{"compound": "Al3Co", "space_group": "Cmcm, orthorhombic", "system": "neutral Al vacancy (VAl) (13-fold site), supercell of 24 atoms, under cobalt-rich conditions", "method": "optB88-vdW", "remark": "doubtful: it includes the strain energy of another functional's geometry", "formation enthalpy [eV]": 0.83}
{"compound": "ordered HfSe1.25Te0.75", "space_group": "Pm, monoclinic", "method": "HSE06+D3(BJ)", "computed bandgap energy [eV]": 0.34}
{"compound": "ordered Hg0.25Zn0.75S0.25Se0.75(0 1 0) surface", "space_group": "Cm, monoclinic", "system": "6.0 Å thick film", "method": "DFT (r2SCAN)", "surface formation energy [J/m²]": 0.39}
{"compound": "Mg2ScY3", "system": "film with its surfaces parallel to the (101) planes, ~14 Å slab cut parallel to {301} of the tetragonal parent structure, with In occupying the outermost Mg sites", "method": "BLYP", "mean density of states in a window of roughly ±0.2 eV centred on E_F [states/eV per atom]": 1.404}
{"compound": "S6SnTiV", "space_group": "R3, rhombohedral", "method": "rev-vdW-DF2", "cell volume per atom [A^3/atom]": 20.0}
{"compound": "cubic gallium nitride", "system": "substitutional Ag on the Ga site (AgGa), sublattice concentration 1/16", "method": "DFT (PBEsol)", "computed largest energy gap near the Fermi level [eV]": 0.992, "computed occupied-unoccupied gap [eV]": 0.000, "measured": "undoped GaN (cubic, F-43m): band gap 3.3 eV"}
{"compound": "delta-Al3Pd2", "space_group": "P-3m1, trigonal", "system": "substitutional Ag on the Pd site (AgPd), dopant: Ag, 8.33%", "method": "r2SCAN-L", "mean density of states in a window of roughly ±0.4 eV centred on E_F [states/eV per atom]": 0.236}
{"compound": "ScSH", "space_group": "P-6m2", "system": "(11-20) surface, 5.2 Å film", "method": "DFT (PBEsol)", "surface formation energy [J/m²]": 1.50}